With LAK on r2SCAN geometries, we obtain for an In atom (bonded to 5 O; 2.92 Å from the defect) at interstitial H (charge -1; as H on metal; nearest metals Ga at 1.6 Å, In at 2.3 Å, In at 2.9 Å, In at 3.5 Å and In at 3.6 Å) in amorphous In-Ga oxide (In:Ga = 2:1) (remark: such values missed their lab check, which had only other elements; a learned potential made the glass; usually not the lowest form at this charge; includes a lasting rearrangement of the glass) a ¹¹⁵In quadrupolar coupling constant C_Q of -211 MHz.